Calculated properties

| formula | system | method | remark | result |
|---|---|---|---|---|
| amorphous SiOCN with 11% H (modelled as Si40O40N18C10H14) | one CO molecule, at one cell's bottleneck, in a ring of 9 Si, 3 C, 3 N and 3 O atoms, centred 2.23 Å from the nearest atom of the undisturbed glass, closest contact O to H 2.38 Å | transition-state theory on r2SCAN+rVV10 | not checked against measurements; the glass is a bond-switching model; for the intact gas, which may also react with the glass; the barrier is only a lower bound for its path; uncertain by an order of magnitude or more; a real film may be far more permeable | log10 of that cell's dilute-gas permeability in mol/(m s Pa) at 25 °C -27.3; log10 of that cell's dilute-gas permeability in mol/(m s Pa) at 200 °C -22.8; log10 of that cell's dilute-gas permeability in mol/(m s Pa) at 400 °C -20.4 |
| Si4O5N2 (amorphous) | one N2 molecule | transition-state theory on r2SCAN+rVV10 | not checked against measurements; a learned potential made the glass; uncertain by an order of magnitude or more; a real film may be far more permeable | median log10 gas permeability over 5 cells (mol·m⁻¹·s⁻¹·Pa⁻¹, dilute limit, 25 °C) -45.1; median log10 gas permeability over 5 cells (mol·m⁻¹·s⁻¹·Pa⁻¹, dilute limit, 200 °C) -34.0; median log10 gas permeability over 5 cells (mol·m⁻¹·s⁻¹·Pa⁻¹, dilute limit, 400 °C) -28.4; median log10 gas permeability over 5 cells (mol·m⁻¹·s⁻¹·Pa⁻¹, dilute limit, 900 °C) -22.5 |
| a-BN with sp² hybridization | one Kr atom, diffusion bottleneck in one simulation cell, ring of 6 B + 6 N, center 1.77 Å from the nearest unperturbed host atom, closest contact d(Kr–B) = 2.45 Å | transition-state theory on r2SCAN+rVV10 | not checked against measurements; the glass is a bond-switching model; uncertain by an order of magnitude or more; a real film may be far more permeable | log10 of that cell's dilute-gas permeability in mol/(m s Pa) at 25 °C -115.3; log10 of that cell's dilute-gas permeability in mol/(m s Pa) at 200 °C -78.1; log10 of that cell's dilute-gas permeability in mol/(m s Pa) at 400 °C -59.2 |
| carbon-bridged OSG (SiCOH) with bridging CH2:O = 1:3 (model Si32C16O48H32) | one CO2 molecule, permeation bottleneck of one glass cell, within a ring comprising 8 silicon and 8 oxygen atoms, nearest atom of the undisturbed matrix 2.13 Å from the centre, shortest contact 2.10 Å, O to H | transition-state theory on r2SCAN+rVV10 | not checked against measurements; the glass is a bond-switching model; may hold only below about 10^4 Pa; uncertain by an order of magnitude or more; a real film may be far more permeable | log10 of that cell's dilute-gas permeability in mol/(m s Pa) at 25 °C -17.3 |